Calculated properties

Task: estimate the r2SCAN+rVV10 result for ordered Ga0.5Al0.5Cl2 in I41/a.
Answer: volume per atom 25.9 A^3/atom

Q: What does r2SCAN+rVV10 give for Cs2NaCoCl6 in Fm-3m?
A: The formation energy is -1.78 eV/atom.

Task: estimate the r²SCAN result for Zr3P in Pnma.
Answer: K_0 124 GPa, shear elastic modulus 60 GPa and Young's modulus 154 GPa

Q: What does PBEsol give for Zr4Ni4Pb3Bi in P-43m?
A: The ω_log is 18.6 meV and the λ⟨ω²⟩ is 58 meV².

Task: estimate the r²SCAN result for Ga2SiO5 in Pnnm.
Answer: formation energy -2.42 eV/atom

Task: estimate the r²SCAN result for NaAlSn in P4/nmm.
Answer: density ρ 3.70 g/cm3, energy above the lowest-energy combination of other phases -4 meV/atom, cohesive energy of the solid 2.82 eV/atom and total DOS at the Fermi energy 0.21 per eV per atom

When IrSbS (tolovkite, P213) is measured, the density is 10.5 g/cm³.
Task: estimate the r²SCAN result for IrSbS in Pmn21.
Answer: density ρ 9.86 g/cm3, energy above the lowest-energy combination of other phases 35 meV/atom and cohesive energy of the solid 4.74 eV/atom

Task: estimate the r2SCAN+rVV10 result for ordered BiI0.5Cl0.5 in C2/m.
Answer: density ρ 6.81 g/cm3, energy above the lowest-energy combination of other phases 19 meV/atom and cohesive energy of the solid 2.50 eV/atom

Task: estimate the r²SCAN result for zinc zirconate in R3c.
Answer: electronic contribution to the dielectric constant 4.58, frequency of the lowest-lying optic mode at the zone centre 90 cm-1 and wavenumber of the highest vibrational mode at the Brillouin zone center with TO–LO splitting 737 cm-1

Task: estimate the r²SCAN result for TaO(AsO4) in P21/c.
Answer: calculated VBM–CBM gap 4.27 eV

Task: estimate the r2SCAN+rVV10 result for aluminium tantalate in P3121.
Answer: frequency of the lowest-lying optic mode at the zone centre 21 cm-1 and wavenumber of the highest vibrational mode at the Brillouin zone center with TO–LO splitting 1029 cm-1

Task: estimate the r²SCAN result for TaO(PO4) in P4/n.
Answer: frequency of the strongest IR mode between 770 and 1250 cm⁻¹ 1024 cm-1, strongest IR line intensity at 770–1250 cm⁻¹ normalized to the sum over the entire spectrum 51 %, band strength A of the most intense infrared absorption within 770–1250 cm⁻¹ 5143 km/mol per formula unit and ΣI_IR/V (770–1250 cm⁻¹) 68.09 km/mol per Å³

Q: What does r2SCAN, of the electrons alone, at long wavelengths give for ScTa3O6 in P6322?
A: The refr. index is 2.930 and the Δn is 0.938.

Q: What does r2SCAN+rVV10 give for KAlHF3 in Pmmm?
A: The density ρ is 2.73 g/cm3, the energy above the lowest-energy combination of other phases is 27 meV/atom and the cohesive energy of the solid is 4.42 eV/atom.

Experiment gives RhAsS (pyrite-type derivative) a density of 7.22 g/cm³ (298 K, X-ray density).
Task: estimate the r2SCAN+rVV10 result for RhAsS in Pca21.
Answer: density ρ 7.18 g/cm3, energy above the lowest-energy combination of other phases -183 meV/atom and cohesive energy of the solid 4.75 eV/atom

Task: estimate the r2SCAN+rVV10 result for KCaTaS4 in Pnma.
Answer: volume per atom 30.0 A^3/atom

Q: What does HSE06 give for RbBi5Te8 in C2/m?
A: The calculated VBM–CBM gap is 1.18 eV.

Q: What does r²SCAN give for Zn3In2Ge3N8 in Pc?
A: The electronic contribution to the dielectric constant is 6.08, the frequency of the lowest-lying optic mode at the zone centre is 72 cm-1 and the wavenumber of the highest vibrational mode at the Brillouin zone center with TO–LO splitting is 776 cm-1.

Task: estimate the r2SCAN+rVV10 result for L-antimony(III) oxyfluoride.
Answer: formation energy -1.94 eV/atom

Task: estimate the HSE06 result for PtGeS in Pmn21.
Answer: calculated minimum vertical gap between the valence and conduction bands 1.71 eV

Task: estimate the r2SCAN+D4 result for HfAsTe in Immm.
Answer: magnetization M 0.00 μ_B/atom

Task: estimate the r2SCAN+rVV10 result for Fr2NaAlI6 in Fm-3m.
Answer: volume per atom 40.6 A^3/atom

Task: estimate the r2SCAN+rVV10 result for Ba4OBr3Cl3 in P63mc.
Answer: formation energy -2.86 eV/atom

Q: What does r2SCAN+rVV10 give for Pr2Pt2Te in R-3m?
A: The current spin polarisation (positive for majority spin) is 0.0 %, the root mean square Fermi velocity is 3.00 10⁵ m/s, the min. plasma freq. over all directions is 0.51 eV, the resistivity × mean free path (ρλ) is 634.9 10⁻¹⁶ Ω m², the best-axis ρλ product is 511.8 10⁻¹⁶ Ω m² and the ρ × λ (worst-case axis) is 721.6 10⁻¹⁶ Ω m².

Task: estimate the r2SCAN+rVV10 result for RbKWO4 in C2/m.
Answer: density ρ 4.72 g/cm3 and cohesive energy of the solid 5.46 eV/atom

Task: estimate the PBEsol with the coupling to phonons result for In3Bi2 in P-3m1.
Answer: electronic specific heat coefficient γ 7.76 mJ/(mol K²)

Task: estimate the anisotropic Eliashberg theory in PBEsol result for CsCl-type ScIr.
Answer: anisotropic Eliashberg T_c 0.0 K

Task: estimate the r2SCAN+rVV10 result for PbFCl-type barium chloride fluoride.
Answer: formation energy -3.71 eV/atom

Task: estimate the r²SCAN result for Ti3CAs in Cmcm.
Answer: calculated VBM–CBM gap 0.00 eV

Q: What does PBE give for YBiSe in P4/nmm?
A: The formation energy is -1.20 eV/atom.

Task: estimate the the learned potential PET-MAD, at its own relaxed structure and not DFT's result for KTiSb2 in P-6m2.
Answer: MLIP-relaxed volume 27.79 A^3/atom, ML-potential energy of formation for structures optimised with the same potential -0.493 eV/atom and ML-potential decomposition energy (negative if stable, all structures relaxed with the same potential) 87 meV/atom

Q: What does r²SCAN give for Pb3Ti2Br4 in P-3m1?
A: The width of the transparency window above the lowest plasmon is 0.00 eV, the spectral bandwidth of optical hyperbolicity is 0.26 eV, the C* value in CIELAB colour space is 2, the CIELAB L* is 81, the a* is 1 and the CIE b* is -2.